| formula | symmetry | functional | result |
|---|---|---|---|
| ScPt₂ | I4₁/amd | r2SCAN meta-GGA | reflectance (450 nm) 53 %; reflectance (550 nm) 53 %; reflectance (633 nm) 52 %; reflectance (650 nm) 52 % |
| Y₆Zn₂₃P | Fm3̄m | r2SCAN meta-GGA | unscreened plasma energy of free electrons 3.30 eV; lowest plasmon 13.23 eV; plasmonic quality −ε1/ε2 at 633 nm 0.06; sunlight absorbed by an opaque piece 38 %; daylight through a 10 nm film 20 %; mean interband ε2 from 800 to 2500 nm 46 |
| AgCu₂AsTe₄ | I4̄2m | r2SCAN+rVV10 | volume 27.5 Å³/atom |
| Hf₂TaSn | P4/mmm | r2SCAN meta-GGA | mean Bader basin volume (Hf) 16.9 Å³; mean Bader basin volume (Ta) 22.7 Å³; mean Bader basin volume (Sn) 26.1 Å³ |